According to PBEsol, rhombohedral VTaC2 (10-10) (space group #166) (slab thickness = 5.3 Å) has an electronic density of states near the Fermi level (within about 0.2 eV) of 0.493 states/eV per atom.

At the PBE level, tetragonal LuCoMnSi2 (space group #119) shows an electronic density of states near the Fermi level (within about 0.2 eV) of 0.962 states/eV per atom, a spin polarization near the Fermi level of -57.50 %, a Hill shear modulus of 59.85 GPa, an E_VRH of 157.0 GPa, a second-order elastic constant C11 of 200.6 GPa and a second-order elastic constant C12 of 108.2 GPa.